DFT results

- N_O with added H near the a-HfO₂/a-In₂O₃ interface, a-In₂O₃ side of interface 1, d = 2.3 Å: HSE06 (remark: one site in one model; includes a wider rearrangement of the stack; the passivant doesn't stay bonded at the defect; its depth differs with its charge; not checked against measurements) binding energy versus interstitial H 4.9 Å into amorphous In₂O₃, positive if bound, p-type limit with E_F at the a-In₂O₃ VBM -0.12 eV, binding energy versus interstitial H 4.9 Å into amorphous In₂O₃, positive if bound, E_F at the center of the a-In₂O₃ band gap -0.12 eV, hydrogen binding energy with respect to interstitial H 4.9 Å into amorphous In₂O₃ (positive = bound), Fermi level at the conduction-band minimum of amorphous In₂O₃ 0.46 eV